Calculated properties

SrMg2Au4Al [R-3m], neutral Al-on-Au antisite (13-fold site), 32-atom cell
functional: DFT-r2SCAN
density of states within about 0.4 eV of the Fermi level: 0.341 states/eV per atom

orthorhombic Ba2MgAg3Sn4 [C222, No. 21], Bi replacing Sn (BiSn) (site 1 of 3), substituted fraction x = 1/12
functional: HSE12
density of states within about 0.4 eV of the Fermi level: 0.341 states/eV per atom

hexagonal Co3AgCu3 [P63mc, No. 186], Mn replacing Cu (MnCu) (site 1 of 3), x_Mn = 16.7%
functional: DFT-r2SCAN
density of states within about 0.4 eV of the Fermi level: 0.499 states/eV per atom
spin polarisation near the Fermi level: -45.18 %
net spin moment of the cell: 14.36 μB
largest spin moment on one atom: 3.384 μB

orthorhombic AuCu2Zn [Pmm2, No. 25]
functional: vdW-DF2
density of states within about 0.4 eV of the Fermi level: 0.283 states/eV per atom

monoclinic RuIr3Co [C2/m, No. 12]
functional: DFT-r2SCAN
remark: doubtful
volume: 13.6 Å³ per atom

tetragonal HfNi6Sb [P4/mmm, No. 123], neutral missing Ni atom (VNi) (next to 8 Ni and 4 Sb), supercell of 32 atoms
functional: DFT-PBEsol
density of states within about 0.4 eV of the Fermi level: 0.560 states/eV per atom

tetragonal V5Al3 [I4/mmm, No. 139]
functional: HISS
density of states within about 0.2 eV of the Fermi level: 0.440 states/eV per atom

monoclinic In3Ga2P2As3(0 1 0) surface [Cm, No. 8], film 6.2 angstroms in thickness
functional: r2SCAN+D3(BJ)-ATM
ionization energy: 5.26 eV

Fe4Ni5, (100)-cut slab, slab thickness ca. 11 Å, Miller indices {110} in the underlying cubic lattice, Co substitution at the outermost Fe positions
functional: HISS
density of states within about 0.2 eV of the Fermi level: 0.221 states/eV per atom
spin polarisation near the Fermi level: 7.30 %
largest spin moment on one atom: 3.355 μB

SrY2Ni4Ga2 [C2/m], (010) surface, 8.1 Å film
functional: DFT-PBEsol
work function: 3.50 eV

cubic Fe2AlGe [Fm-3m, No. 225], Si replacing Ge (SiGe), substituted fraction x = 1/8
functional: DFT-r2SCAN
lattice constant a: 5.647 Å
mean distance from the doped site to its 8 nearest neighbours: 2.423 Å
change in volume per atom: -0.721 %

L12 TiPt3(3 1 1) surface [Pm-3m, No. 221], film 3.5 angstroms in thickness
functional: MEAM (force field)
surface energy: 2.47 J/m²

tetragonal ZrRu2Si2 [I4/mmm, No. 139]
functional: DFT-HSE06
formation energy: -0.97 eV per atom

Sr2Pt4Si3 [C2], neutral He interstitial, 36-atom cell
functional: DFT-PBEsol
density of states within about 0.4 eV of the Fermi level: 0.483 states/eV per atom

Mo3VS5Se3 [P3m1], neutral S vacancy (site 2 of 5), 36-atom cell, from the pure elements
functional: MACE-MPA-0 (machine-learned potential)
remark: doubtful: it includes the strain energy of another functional's geometry
formation energy: 2.36 eV

Cd8S3Se3Te2 [Pm], neutral Se vacancy (site 1 of 2), 32-atom cell
functional: PBEsol+D3
theoretical widest gap near the Fermi level: 1.120 eV
theoretical gap between filled and empty levels: 1.120 eV

Y2RhSi3 [P63/mmc], Ta substituting for Y (next to 12 Si), 1 in 8
functional: DFT-r2SCAN
lattice constant a: 8.103 Å
lattice constant c: 7.726 Å
mean distance from the doped site to its 12 nearest neighbours: 2.989 Å
change in volume per atom: -3.867 %

MgV5Ru6 [Immm], (001) surface, 6.3 Å film
functional: DFT-HSE06
work function: 4.99 eV

tetragonal TaNb2O6 [P42/mnm, No. 136]
functional: DFT-r2SCAN
formation energy: -2.81 eV per atom

rhombohedral GeCr2VS6 [R3, No. 146]
functional: DFT-PBEsol
magnetic moment: 0.72 μB per atom

tetragonal Y2Au3AgGa4 [P-4m2, No. 115], neutral missing Au atom (VAu) (5-fold site), 30-atom supercell, referenced to the pure elements
functional: r2SCAN+SOC
remark: doubtful: it includes the strain energy of another functional's geometry
formation energy: 1.56 eV

triclinic SrTeH2F4 [P-1, No. 2]
functional: SevenNet-0 (machine-learned potential)
remark: doubtful
shear modulus (Hill average): 12.69 GPa
Young's modulus (Hill average): 32.86 GPa
highest zone-centre vibration of the computed cell: 1573 cm⁻¹
Poisson's ratio (Hill average): 0.295
longitudinal speed of sound in a polycrystal: 4.038 km/s
transverse speed of sound in a polycrystal: 2.179 km/s

tetragonal Ru2IrSi3(1 1 0) surface [P4/mmm, No. 123], film 6.3 angstroms in thickness
functional: DFT-r2SCAN
work function: 4.90 eV

orthorhombic Ga3AlPAs3 [Pmm2, No. 25], Hg replacing Al (HgAl), substituted fraction x = 1/4
functional: r2SCAN+SOC
remark: doubtful
substitution energy: 2.06 eV

tetragonal Sc5Zn4Al(1 0 1) surface [P4/mmm, No. 123], film 9.7 angstroms in thickness
functional: r2SCAN+rVV10
work function: 3.73 eV

monoclinic ZrTi2Ni9 [C2/m, No. 12], Mo replacing Ti (MoTi), substituted fraction x = 1/6
functional: SG4
density of states within about 0.4 eV of the Fermi level: 0.460 states/eV per atom

monoclinic Pd2SeS3 [Pc, No. 7], two-dimensional crystal, 3 monolayers
functional: EV93
electron affinity: 4.19 eV

cubic Cd3HgS4 [P-43m, No. 215], Ag replacing Cd (AgCd), substituted fraction x = 1/12
functional: DFT-HSE06
theoretical widest gap near the Fermi level: 1.463 eV
theoretical gap between filled and empty levels: 0.000 eV

tetragonal ZnAl2SiAs4 [I-42m, No. 121]
functional: DFT-r2SCAN
elastic constant C33: 118.2 GPa
elastic constant C44: 60.22 GPa
Poisson's ratio (Hill average): 0.247
longitudinal speed of sound in a polycrystal: 5.747 km/s
transverse speed of sound in a polycrystal: 3.329 km/s
elastic Debye temperature: 391.5 K

cubic In2Ge(1 1 0) surface [Fm-3m, No. 225], film 7.2 angstroms in thickness
functional: WC
remark: doubtful
density of states within about 0.2 eV of the Fermi level: 0.510 states/eV per atom

rhombohedral LaPd2Ga [R-3m, No. 166]
functional: SevenNet-l3i5 (machine-learned potential)
volume: 21.1 Å³ per atom

Ti2GaGe3, (010)-cut slab, approximately 11 Å thick, indexed in the ordered unit cell, with Zr on the outermost Ti sites
functional: DFT-PBEsol
work function: 4.35 eV